## gas-phase dissociation GeH3Et → GeH2Et + H
r2SCAN-D4//ωB97X-D3(BJ) results
remark: not checked against measurements
ΔE_diss(0 K): 3.47 eV

## Al(C2H5)Cp adsorbed on Al/Co-terminated CoAl(110)
rev-vdW-DF2 results
total net Bader charge summed over the adsorbate atoms: -0.33 e
ΔΦ (after minus before adsorption) at one adsorbate per 0.91 nm²: -0.79 eV
highest unscaled harmonic adsorbate frequency ω_max: 3042 1/cm

## wurtzite ZnO (P63mc), Si on Zn's site, in its lowest form at each charge
DD-r2SCAN results
remark: not checked against measurements
P_min (q = +2, EF at VBM), lowest principal value of the elastic dipole tensor Pij (P > 0 for expansion): -0.2 eV
middle of the three eigenvalues of the elastic dipole P, charge state q = +2, Fermi level pinned at the VBM, P > 0 for expansion: 1.7 eV
maximum principal elastic dipole, charge +2, EF − E_VBM = 0 (positive for expansion): 1.7 eV

## first transition state in the aqueous cleavage of the Si-O bond of Si(NHSiH3)2(OH)-OSiH3 (a cluster model of silicon oxynitride) by water, 3 further explicit waters, in pure water, associative path; at this point: Si-O forms and 2 H transfers
B3LYP-D4/C-PCM results
Si(central)–O(leaving) bond length: 1.768 Å
imag. freq. (abs. value): 691 1/cm
silicon–oxygen separation along the forming bond: 1.829 Å
angle between the incoming and leaving groups at the reaction center: 177 deg

## H2 on CH2CHCHCH2-precovered Ru(0001) (2.0 CH2CHCHCH2/nm²), 1.02 nm² cell
rev-vdW-DF2 results
remark: an adsorbed state may be short-lived
shortest H–Ru bond length between adsorbate and surface: 1.72 Å
H–H bond distance in the adsorbate: 0.96 Å

## reaction W(CH3NCH2)(N(CH3)2)* → W(N(CH3)2)* + CH3NCH2* on W(110)
RPBE//rev-vdW-DF2 results
remark: this method puts whole depositions too far uphill
reaction energy for separately adsorbed reactants and products: 0.59 eV

## (benzene)(1,3-cyclohexadiene)ruthenium adsorbed on Si(100)-(2×1), with one OH and one H on each dimer, and every OH on the same side of the row, coverage 0.85 per nm², intact
HSE06-D3//r2SCAN+rVV10 results
remark: not checked against measurements
Ead (negative values indicate attraction to the surface): -0.85 eV

## MoSi2 (I4/mmm), Ge migration by the vacancy mechanism, on Si's site, paired with a vacancy of Si
DFT-r2SCAN results
remark: not checked against measurements; may not be converged with the cell's size
solute–vacancy binding enthalpy at 0 K (positive when the pair is bound): 0.22 eV

## CH3CH2OH + Cl → CH3CH2O + HCl reaction with all species adsorbed on Cu(111)
rev-vdW-DF2 results
O-H separation at the saddle point for the dissociating bond: 2.18 Å
H–Cl distance in the transition state, forming bond: 1.31 Å
imaginary frequency of the transition state (magnitude, rigid slab): 84 1/cm
Q_ads^TS (Bader, net): -0.60 e
zero-point energy contribution to the forward activation barrier: -0.12 eV

## monoclinic (P21/c) HfO2 with Ce on 6.25% of the cation sites, with the dopants filling adjacent cation planes in turn, normal to the polar phase's c axis, stress-free, Hf30Ce2O64 cell
r2SCAN+rVV10 results
mean Born charge of cerium: 5.45 e
mean Born charge of hafnium: 5.17 e
mean Born charge of oxygen: -2.60 e

## fluorinated α-Al2O3(0001), with 10.2 F per nm², reaction Al(acac)* + F* + Sn(acac)2(g) → Al(acac)2* + SnF(acac)(g) at a top Al atom (originally bonded to 3 F and 3 O), in a rebuilt form of the surface, 1.37 nm² cell
r2SCAN+rVV10 results
remark: not checked against measurements; crowded by its periodic images; the starting site has a lower form; the surface has many rebuilt forms, and lower ones may exist
reaction energy of ligand uptake: -0.79 eV

## CH3CO adsorbed on Pt(111)
rev-vdW-DF2 results
shortest C–Pt bond length between adsorbate and surface: 1.96 Å
shortest O–Pt bond length between adsorbate and surface: 2.25 Å
carbon–hydrogen bond length in the adsorbate: 1.10 Å
C–C bond distance in the adsorbate: 1.50 Å
carbon–oxygen bond length in the adsorbate: 1.24 Å

## the gas-phase dissociation SeEtCl → SeEt + Cl
CCSD(T)//ωB97X-D3(BJ) results
remark: not checked against measurements
ΔE_diss(0 K): 2.65 eV

## amorphous In-Ga-Zn-O (In:Ga:Zn = 2:1:1), In atom (neighbours O at 2.13, 2.16, 2.28, 2.29 and 2.39 Å; nearest metal Ga at 3.21 Å; 1.94 Å from the defect) with the most spin in its sphere at an O vacancy (charge +1; the missing O was bonded to 3 In and 1 Ga; nearest metals In at 1.9 Å, In at 2.0 Å, Ga at 2.4 Å, In at 2.8 Å and Zn at 3.3 Å)
LAK on r2SCAN geometries results
remark: not checked against measurements; a learned potential made the glass; it may ionize in a larger cell; the isotropic part lacks core polarization; this form is never the stable one in HSE06
¹¹⁵In isotropic hyperfine coupling constant: 4006 MHz
¹¹⁵In A-tensor principal value (smallest by absolute value): 3933 MHz
principal value of A(¹¹⁵In) with the second-largest magnitude: 3935 MHz
strongest principal hyperfine coupling to the indium-115 nucleus: 4148 MHz

## prereaction complex for the ligand exchange RhF6(g) + BH3(g) → RhHF5(g) + BH2F(g), quartet
ωB97X-D3(BJ) results
length of the Rh–F bond that is cleaved in the reaction: 2.14 Å
Mayer bond order of the Rh–F bond broken in the reaction: 0.26
length of the B–H bond that is cleaved in the reaction: 1.28 Å
Mayer bond order of the B–H bond broken in the reaction: 0.67
d(Rh–H) for the bond formed by the reaction: 3.24 Å
Mayer bond order of the Rh–H bond formed in the reaction: 0.00

## amorphous In-Ga-Zn oxide (In:Ga:Zn = 1:1:2), O atom (of those within 4 Å) whose 1s level changes most at an O vacancy holding one H (charge +1)
LAK ΔSCF on r2SCAN geometries results
remark: not checked against measurements; a learned potential made the glass; without the cell's charged background, about 0.2 eV higher per unit of positive charge; some sites include a lasting rearrangement of the glass
O 1s XPS binding-energy shift from the element's mean in the defect-free film (17-site average): 0.23 eV
O 1s core-level shift (CLS) from the mean O 1s BE of the defect-free film, minimum across 17 sites: -0.94 eV
O 1s binding energy minus its mean over O atoms in the defect-free film, highest of 17 sites: 0.79 eV

## pristine (010) facet of Pnma NiSi (smallest lattice constant b), surface Ni atom (bonded to H and 5 Si, and to Si of the adsorbate; 0.2 Å above the adsorbate-free surface's top heavy atom) beside intact adsorbed SiH3(NiPr2), coverage 0.89 per nm²
PBEsol ΔSCF on r2SCAN+rVV10 geometries results
remark: its lab check passed, but had no case like this; the thin slab distorts; the surface is metastable, as it has a lower form; its calibration, in a metal, may not carry over
Ni 2p3/2 core-level binding energy (CLBE, Fermi-level reference, aligned to one measured peak): 853.24 eV

## gas-phase dissociation AlCl2(OPh) → AlCl2 + OPh
B2GP-PLYP-D3(BJ)//ωB97X-D3(BJ) results
remark: not checked against measurements; spin-contaminated
ΔE_diss(0 K): 4.29 eV

## HfO2 + 12.5 at.% Ga + 12.5 at.% Nb (cation basis), orthorhombic Pbca, antipolar, stress-free, one quasi-random Hf24Ga4Nb4O64 cell
r2SCAN+rVV10 results
remark: not checked against measurements
minimum pseudocubic lattice parameter: 4.944 Å
intermediate-length cell edge in the pseudocubic setting: 5.012 Å
largest of the three pseudocubic cell lengths: 5.169 Å

## nitrogen dangling bond (two silicon neighbors) with added hydrogen close to the interface between Si3N4 and (001) silicon, 1.4 Å into the amorphous Si3N4 from interface 2
DFT-r2SCAN results
remark: one site in one model; this method missed its lab check
N–H bond length in charge state 0: 1.011 Å
harmonic ν(N-H) at charge state 0: 3543 1/cm
anharmonically corrected N-H stretching frequency, q = 0: 3391 1/cm
harmonic ν̃(N–D) for defect charge 0: 2589 1/cm
N-D local vibrational mode (LVM) frequency with anharmonic correction, charge state 0: 2507 1/cm

## Si2N2O (Cmc21), N on O's site next to interstitial H, charge +1, spin 1/2, about Cs symmetry, nucleus: H with 1 N at 1.03 Å, part of the defect, 1.03 Å from the atom with the most spin
DFT-HSE06 results
weakest principal component of the ¹H hyperfine interaction: 1.48 MHz
¹H hyperfine parameter A2 (principal values ordered by magnitude): -49.0 MHz
largest-magnitude principal value of the ¹H hyperfine tensor: -78.0 MHz

## HCHO(ads) → HCO(ads) + H(ads) on Si-terminated PtSi(011) (axes b < a < c)
rev-vdW-DF2 results
remark: not checked against measurements
reaction energy for separately adsorbed reactants and products: 0.49 eV

## gas-phase reaction Ru(CO)4(PEt3) → Ru(CO)3(PEt3) + CO
a collision-limit estimate on r2SCAN-D4//PBE0-D3(BJ) results
remark: not checked against measurements
log10 of an upper bound on the high-pressure rate constant in s⁻¹ at 200 °C: 0.8
log10 of an upper bound on the high-pressure rate constant in s⁻¹ at 300 °C: 3.8
log10 of an upper bound on the high-pressure rate constant in s⁻¹ at 400 °C: 5.9

## Ti(N(CH3)2)2Cl adsorbed on N/Ti-terminated TiN(100)
rev-vdW-DF2 results
total net Bader charge summed over the adsorbate atoms: -0.21 e
ΔΦ (after minus before adsorption) at one adsorbate per 1.07 nm²: -0.26 eV
highest unscaled harmonic adsorbate frequency ω_max: 3055 1/cm

## polar orthorhombic (Pca21) Hf0.5Zr0.5O2 with Al on 6.25% of the cation sites and compensating vacancies on 1.56% of the O sites, clamped to the polar phase's (111) plane at -1% biaxial strain, in its own lowest orientation, one quasi-random Hf15Zr15Al2O63 cell
r2SCAN+rVV10 results
ECN(O): 3.3
average length of bonds to O: 2.107 Å

## H-passivated Si(001)-2×1, reaction SiH3CH3(g) + H* → SiH2CH3* + H2(g) (exchange with a surface group; the two bonds swap partners) at a surface Ge atom next to Si, 2.36 nm² cell
r2SCAN+rVV10 results
change in outward dipole moment per cell from the initial surface to the transition state: 0.62 e Å
Hirshfeld charge on the reacting Ge atom in the transition state: -0.08 e
Hirshfeld charge on the reacting Si atom in the transition state: 0.38 e
change in outward dipole moment per cell from the pre-reaction to the post-reaction surface (any gaseous product removed): 0.15 e Å

## In DB (neighbors: 2 P, 1 O) near the Al2O3/InP(001) interface (In-terminated InP), 0.4 Å into the InP from interface 2, the lower cation-terminated (001) face of InP against Al2O3, total charge 0, reaction: among the atoms of In• + HF, a step that breaks In-O, In-O, Al-O and O-H and forms In-O, In-O, In-O and O-H
LC-ωPBE results
remark: one path at one site in one model; a more direct path may be much lower; not checked against measurements
transition-state energy, ETS, with the bare neutral dangling bond and HF in the gas phase as the energy zero: 0.35 eV

## gas-phase reaction RhH2Cl⁻ → RhHCl⁻ + H
ωB97M-V//ωB97X-D3(BJ) results
remark: not checked against measurements
dissociation energy D_0: 2.88 eV

## hydroxylated monoclinic HfO2(-111) surface (2.3 terminal OH/nm², 2.3 bridging OH/nm²), O atom (bonded to C, and to Hf of the surface; one of 2 alike) of intact adsorbed CO2, coverage 0.76 per nm²
r2SCAN ΔSCF on r2SCAN+rVV10 geometries results
remark: its lab check passed, but had no case like this; at best metastable, as a reacted form is lower
O 1s core ionization energy (relative to the vacuum level of the surface with no adsorbate, calibrated using one experimental peak): 537.00 eV
O 1s chemical shift referenced to the substrate's own O 1s line: 1.80 eV
initial-state part of BE(O 1s) − BE(substrate O 1s): 0.65 eV
final-state term of ΔEB(O 1s) relative to the substrate peak: 1.15 eV

## AlN(10-10), with one NH2 on each top Al and one H on each top N, band of the N-C stretch of CH3 bonded to N (mixed with the N-C stretch of CH2 bonded to C and N; skeletal bend at Hf bonded to five N; the highest in wavenumber of 3 such; one mode per cell) at the reacting site after the step N-H* + Hf(NEtMe)4 → N-Hf(NEtMe)3* + HNEtMe, 0.9 nm² cell
r2SCAN+rVV10 results
remark: not checked against measurements; noisy force constants; the product may have lower forms
IIR per cell (E ⊥ surface): 1.0 km/mol

## amorphous SiO2 with one OH group per six Si atoms (Si36O75H6 model), reaction Si-O + HCl → Si-Cl + H-O of one molecule with one Si-O bond, at one 1.61 Å bond picked for a low transition state, with the attacked Si bonded to 4 O, and the leaving O to 2 Si at an angle of 140° to the bond
PBE0-D3(BJ) on r2SCAN+rVV10 geometries results
remark: barely checked against measurements; the glass is a bond-switching model; probably about 0.2 eV too low, to judge by coupled cluster on molecules; the highest of 2 saddles; a higher saddle may lie on the way
energy of the transition state with respect to the separated reactants (free molecule and glass): 0.67 eV
barrier to reaction from the molecule's energetically most favourable state beside the bond: 1.13 eV

## amorphous In-Ga-Zn-O (In:Ga:Zn = 1:3:2), O atom (bonded to 1 In, 1 Ga and 2 Zn at 1.86 to 2.27 Å), defect-free, quenched sample 4
DFT-r2SCAN results
remark: such values missed their lab check; a learned potential made the glass
¹⁷O QCC (C_Q): -2.62 MHz
quadrupole asymmetry parameter η: 0.60